First-principles data

Ca2AgGa5 (Cmcm) by r²SCAN → average Ca Bader charge 1.38 e, average Ag Bader charge -0.93 e, average Ga Bader charge -0.37 e
Hf3Cu4Sn2 (P-62m) by r²SCAN → average Hf Bader charge 1.43 e, average Cu Bader charge -0.48 e, average Sn Bader charge -1.19 e
La2Rh3PdP4 (P-4m2) by r²SCAN → average La Bader charge 1.61 e, average Rh Bader charge -0.37 e, average Pd Bader charge -0.26 e, average P Bader charge -0.46 e
Pu2Rh3Ga (R-3m) by r²SCAN → average Pu Bader charge 1.17 e, average Rh Bader charge -0.85 e, average Ga Bader charge 0.20 e
La6InSi2 (Immm) by r²SCAN → average La Bader charge 0.86 e, average In Bader charge -1.96 e, average Si Bader charge -1.59 e
CaIn2Se4 (Cmcm) by r²SCAN+rVV10 → average Ca Bader charge 1.51 e, average In Bader charge 1.25 e, average Se Bader charge -1.00 e
Cs3NaAg2H6 (P-3m1) by r²SCAN → average Cs Bader charge 0.77 e, average Na Bader charge 0.85 e, average Ag Bader charge -0.01 e, average H Bader charge -0.53 e
red HgI2 by r²SCAN+rVV10 → average Hg Bader charge 0.44 e, average I Bader charge -0.22 e
Cm3SbO7 (Cmcm) by r²SCAN → Bader partial charge averaged over Cm sites 2.13 e, average Sb Bader charge 3.05 e, average O Bader charge -1.35 e
Ru3Al2Si3 (P-1) by r²SCAN → average Ru Bader charge -1.73 e, average Al Bader charge 1.96 e, average Si Bader charge 0.42 e
CoMnO3 (R-3) by r²SCAN+U → average Co Bader charge 1.44 e, average Mn Bader charge 2.00 e, average O Bader charge -1.15 e
Zn2P4O12·8H2O (P-1) by r²SCAN → average Zn Bader charge 1.49 e, average H Bader charge 0.63 e, average P Bader charge 3.88 e, average O Bader charge -1.43 e
C12H14N4O3 (P-1) by r²SCAN+rVV10 → average C Bader charge 0.36 e, average H Bader charge 0.07 e, average O Bader charge -1.18 e, average N Bader charge -0.44 e
TiVMoZn (P4mm) by r²SCAN → average Ti Bader charge 1.15 e, average V Bader charge 0.66 e, average Mo Bader charge -0.95 e, average Zn Bader charge -0.86 e
Ti8VGa2 (Immm) by r²SCAN → average Ti Bader charge 0.60 e, average V Bader charge -1.27 e, average Ga Bader charge -1.79 e
HfAgSi (P-6m2) by r²SCAN → average Hf Bader charge 1.46 e, average Ag Bader charge -0.84 e, average Si Bader charge -0.62 e
SnMoO2 (P2/c) by r²SCAN+U → average Sn Bader charge 0.68 e, average Mo Bader charge 1.93 e, average O Bader charge -1.31 e
Ac3InGa5O14 (P321) by r²SCAN → average In Bader charge 1.98 e, average Ga Bader charge 1.92 e, average Ac Bader charge 2.36 e, average O Bader charge -1.33 e
Cs4Na2ScGaF12 (R-3m) by r²SCAN → average Cs Bader charge 0.92 e, average Na Bader charge 0.90 e, average Sc Bader charge 2.23 e, average Ga Bader charge 2.16 e, average F Bader charge -0.82 e
La4AsNSe2 (P2/m) by r²SCAN+rVV10 → average La Bader charge 1.61 e, average As Bader charge -1.76 e, average N Bader charge -1.87 e, average Se Bader charge -1.40 e
C11H14N4O5 (P-1) by r²SCAN+rVV10 → average C Bader charge 0.76 e, average H Bader charge 0.23 e, average O Bader charge -1.25 e, average N Bader charge -1.32 e
IrPd3B2 (Pm) by r²SCAN → average Ir Bader charge -0.44 e, average Pd Bader charge -0.04 e, average B Bader charge 0.28 e
Ca2I3Cl (C2/m) by r²SCAN+rVV10 → average Ca Bader charge 1.54 e, average I Bader charge -0.75 e, average Cl Bader charge -0.82 e
Ba2AlSe4 (P2_1/c) by r²SCAN+rVV10 → average Ba Bader charge 1.46 e, average Al Bader charge 2.23 e, average Se Bader charge -1.29 e
Tl4Ni7(PO4)6 (Cm) by r²SCAN+U → average Tl Bader charge 0.81 e, average Ni Bader charge 1.41 e, average P Bader charge 3.85 e, average O Bader charge -1.51 e
Cs2H2Te (C2/c) by r²SCAN+rVV10 → average Cs Bader charge 0.74 e, average H Bader charge -0.02 e, average Te Bader charge -1.45 e
La3Pd2In3 (C2/m) by r²SCAN → average La Bader charge 1.34 e, average Pd Bader charge -1.07 e, average In Bader charge -0.62 e
Lu5Ir3 (P6_3/mcm) by r²SCAN → average Lu Bader charge 1.47 e, average Ir Bader charge -2.45 e
Zr2Ni2Zn (Immm) by r²SCAN → average Zr Bader charge 1.39 e, average Ni Bader charge -1.19 e, average Zn Bader charge -0.40 e
InGa2Sn3 (Pn-3m) by r²SCAN → average In Bader charge 0.19 e, average Ga Bader charge -0.16 e, average Sn Bader charge 0.05 e
RbSe6 (C2/c) by r²SCAN+rVV10 → average Rb Bader charge 0.81 e, average Se Bader charge -0.13 e
MgCu5Ga2 (P4/mmm) by r²SCAN → average Mg Bader charge 1.60 e, average Cu Bader charge -0.29 e, average Ga Bader charge -0.07 e